Simulation summary

r²SCAN-D4//ωB97X-D3(BJ) run on the gas-phase dissociative ionization e⁻ + GeH3Ph → GeH2Ph⁺ + H + 2 e⁻ (remark: not checked against measurements) finished: thermochemical threshold at 0 K = 10.24 eV
B2GP-PLYP-D3(BJ)//ωB97X-D3(BJ) run on gas-phase DEA pathway of SiH₂(CO) with SiH₂⁻ as the ionic fragment and CO as the neutral fragment (remark: not checked against measurements) finished: thermochemical threshold at 0 K = 0.02 eV
PBE0-D3(BJ)//ωB97X-D3(BJ) run on gas-phase dissociative electron attachment e⁻ + Ti(OiPr) → Ti + OiPr⁻ (remark: not checked against measurements; a ground state's spin is unsure) finished: thermochemical threshold at 0 K = 2.58 eV
ωB97M-V//ωB97X-D3(BJ) run on ion-pair production in the gas phase (e + SiH(SH) → SiH⁺ + SH⁻ + e) (remark: not checked against measurements) finished: thermochemical threshold at 0 K = 9.33 eV
B2GP-PLYP-D3(BJ)//ωB97X-D3(BJ) run on the gas-phase dissociative electron attachment e⁻ + SiF2BrI → SiF2Br⁻ + I (remark: not checked against measurements) finished: thermochemical threshold at 0 K = 0.53 eV
PBE0-D3(BJ)//ωB97X-D3(BJ) run on the gas-phase dissociative electron attachment e⁻ + CBr2I → CBr2 + I⁻ (remark: not checked against measurements) finished: thermochemical threshold at 0 K = -1.03 eV
B2GP-PLYP-D3(BJ)//ωB97X-D3(BJ) run on gas-phase dissociative ionization e⁻ + MoCl3(NCMe)2 → MoCl2(NCMe)2⁺ + Cl + 2 e⁻, NCMe: acetonitrile (remark: not checked against measurements) finished: thermochemical threshold at 0 K = 9.59 eV
ωB97M-V//ωB97X-D3(BJ) run on gas-phase ion-pair formation e⁻ + GeH2(NCMe) → GeH(NCMe)⁺ + H⁻ + e⁻, NCMe: acetonitrile (remark: not checked against measurements) finished: thermochemical threshold at 0 K = 8.18 eV
PBE0-D3(BJ)//ωB97X-D3(BJ) run on the gas-phase dissociative electron attachment e⁻ + SiH3(OSiMe3) → SiH2(OSiMe3)⁻ + H (remark: not checked against measurements) finished: thermochemical threshold at 0 K = 2.52 eV
r²SCAN-D4//ωB97X-D3(BJ) run on gas-phase dissociative electron attachment e⁻ + SiMe2F → SiMe2 + F⁻ (remark: not checked against measurements) finished: thermochemical threshold at 0 K = 2.49 eV
ωB97M-V//ωB97X-D3(BJ) run on gas-phase dissociative ionization e⁻ + TiCpH2 → TiH2⁺ (rearranged) + Cp + 2 e⁻ (remark: not checked against measurements; unsure, as CCSD(T) disagrees) finished: thermochemical threshold at 0 K = 10.95 eV
PBE0-D3(BJ)//ωB97X-D3(BJ) run on the gas-phase dissociative electron attachment e⁻ + HfCl3(OSiMe3) → HfCl2(OSiMe3)⁻ + Cl (remark: not checked against measurements) finished: thermochemical threshold at 0 K = 4.35 eV
ωB97M-V//ωB97X-D3(BJ) run on electron-attachment-induced fragmentation of vapor-phase ZnHI into ZnH⁻ and neutral I (remark: not checked against measurements) finished: thermochemical threshold at 0 K = 2.54 eV
r²SCAN-D4//ωB97X-D3(BJ) run on the gas-phase dissociative electron attachment e⁻ + AlFI → AlI⁻ + F (remark: not checked against measurements) finished: thermochemical threshold at 0 K = 4.33 eV
r²SCAN-D4//ωB97X-D3(BJ) run on gas-phase dissociative electron attachment e⁻ + tBuOH → tBu + OH⁻, parent molecule: tert-butanol (remark: not checked against measurements) finished: thermochemical threshold at 0 K = 2.10 eV
PBE0-D3(BJ)//ωB97X-D3(BJ) run on gas-phase DEA pathway of TiCl₄(CO) with TiCl₄⁻ as the ionic fragment and CO as the neutral fragment (remark: not checked against measurements) finished: thermochemical threshold at 0 K = -2.79 eV
r²SCAN-D4//ωB97X-D3(BJ) run on gas-phase ion-pair formation e⁻ + RhCp(C2H4)(CO) → Rh(C2H4)(CO)⁺ + Cp⁻ + e⁻ (remark: not checked against measurements; a ground state's spin is unsure) finished: thermochemical threshold at 0 K = 9.20 eV
PBE0-D3(BJ)//ωB97X-D3(BJ) run on gas-phase ion-pair formation e⁻ + MoCp(CO)(NO) → MoCp(CO)⁺ + NO⁻ + e⁻ (remark: not checked against measurements) finished: thermochemical threshold at 0 K = 9.54 eV
r²SCAN-D4//ωB97X-D3(BJ) run on gas-phase dissociative electron attachment e⁻ + Mo(NtBu)(NMe2)2 → Mo(NMe2)2 + NtBu⁻ (remark: not checked against measurements; the double hybrid and the other functionals disagree; a ground state's spin is unsure) finished: thermochemical threshold at 0 K = 4.15 eV
ωB97M-V//ωB97X-D3(BJ) run on the gas-phase dissociative ionization e⁻ + AlH(vinyl) → Al(vinyl)⁺ + H + 2 e⁻ (remark: not checked against measurements) finished: thermochemical threshold at 0 K = 9.63 eV
r²SCAN-D4//ωB97X-D3(BJ) run on electron-induced cleavage of a free MoH(CO)₂ molecule into neutral MoH(CO), the CO⁺ fragment ion and 2 outgoing electrons (remark: not checked against measurements) finished: thermochemical threshold at 0 K = 15.93 eV
CCSD(T)//ωB97X-D3(BJ) run on gas-phase dissociative electron attachment e⁻ + CF3COMe → CF3CO + CH3⁻, parent molecule: 1,1,1-trifluoroacetone (remark: not checked against measurements) finished: thermochemical threshold at 0 K = 3.74 eV
CCSD(T)//ωB97X-D3(BJ) run on gas-phase reaction e + PtI₄ → PtI₃ + I⁺ + 2e (remark: not checked against measurements; includes a large, rough spin-orbit shift) finished: thermochemical threshold at 0 K = 11.20 eV
PBE0-D3(BJ)//ωB97X-D3(BJ) run on electron-induced cleavage of a free Ru(CO)₃(PH₃) molecule into neutral Ru(CO)₂(PH₃), the CO⁺ fragment ion and 2 outgoing electrons (remark: not checked against measurements) finished: thermochemical threshold at 0 K = 15.93 eV